First-principles data

Calculations on AuCuMg2Si2 (F222) (on the lattice of AuCuZn2Si2) with AM05 yield a DOS within ~0.2 eV of E_F of 0.366 states/eV per atom.